Computed values

Task: estimate the RPBE//rev-vdW-DF2 result for the reaction chd* → cyclo[CH2CHCHCHCHCH]* + H* on Si-terminated Mo3Si(110) (chd: 1,3-cyclohexadiene) (remark: not checked against measurements).
Answer: ΔE_rxn (species adsorbed separately) 0.36 eV

Task: estimate the rev-vdW-DF2 result for an ordered monolayer of the carboxylic acid C12H22O2 (R-COOH → RCOO* + H*, R = undec-10-enyl, H* on a surface anion) on HfO2(-111) (monoclinic, clean surface) (remark: this kind of calculation missed its lab check).
Answer: most favorable packing density by energy per molecule (2.29 or 4.58) 2.29 molecules/nm²

Task: estimate the scalar-relativistic LDA result for an isolated pair of neutral Cs and Pt atoms (lowest electronic state found, head-on collision, by centre-of-mass energy) (remark: not checked against measurements; lacks spin-orbit coupling, which matters here).
Answer: minimum interatomic separation R_min in a collision at 1 eV 1.901 Å, minimum interatomic separation R_min in a collision at 3 eV 1.839 Å, minimum interatomic separation R_min in a collision at 10 eV 1.700 Å, minimum interatomic separation R_min in a collision at 30 eV 1.511 Å and minimum interatomic separation R_min in a collision at 100 eV 1.262 Å

Task: estimate the r2SCAN on r2SCAN+rVV10 geometries result for intact adsorbed MeCHO on bare Mo(110) surface (coverage 0.89 per nm²).
Answer: WF after adsorption 4.29 eV

Task: estimate the HSE06 result for near-interfacial V_O defect with one H atom added, a-Al2O3 on a-InGaZnO4 (1.5 Å into the amorphous InGaZnO4 from interface 1) (remark: one site in one model; a nearby site is lower; a lower state of another sort isn't counted; a lower structure may be missing; the passivant doesn't stay bonded at the defect; not checked against measurements).
Answer: binding energy of H relative to a free H atom (positive if bound), Fermi level at the VBM of amorphous InGaZnO4 5.63 eV, energy gain on capture of a free H atom (positive if bound), Fermi level at the centre of the a-InGaZnO4 gap 4.32 eV and binding energy with respect to atomic H (positive = exothermic binding) at EF = EC of amorphous InGaZnO4 3.00 eV

Task: estimate the r2SCAN result for an O atom (bonded to 1 In and 2 Zn; to 1 In and 3 Zn without the defect; 3.26 Å from the defect) at interstitial H (charge +1; as a hydroxyl; nearest metals In at 2.4 Å, In at 2.7 Å, Zn at 2.8 Å, Ga at 2.8 Å and In at 2.9 Å) in amorphous InGaZnO4 (remark: not checked against measurements; a learned potential made the glass; without the cell's charged background, about 0.2 eV higher per unit of positive charge; with the core hole its sign may differ).
Answer: initial-state ΔBE(O 1s) vs. the O mean in the defect-free film -0.58 eV and initial-state contribution to the O 1s binding energy shift, referenced to the same atom with no defect present -0.09 eV

Task: estimate the HSE06 result for Cl replacing one Se atom in isolated 1L puckered SnSe (remark: depends on the cell's size; a lower bound, as the guest's own compounds aren't counted; not checked against measurements).
Answer: formation energy in charge state 0, Sn-rich conditions, with Cl in equilibrium with Cl2 gas -0.36 eV and formation energy in charge state 0, Se-rich conditions, with Cl in equilibrium with Cl2 gas 0.43 eV

Q: What does HSE06 on r2SCAN geometries give for a Ga atom (bonded to 4 O at 1.83 to 1.88 Å) (the lower in coupling of 2 such) in non-crystalline In–Ga–Zn oxide with [In]:[Ga]:[Zn] = 1:2:1 (defect-free, quenched sample 2) (remark: such values missed their lab check; a learned potential made the glass)?
A: The C_Q (e²qQ/h) of ⁷¹Ga is 8.0 MHz.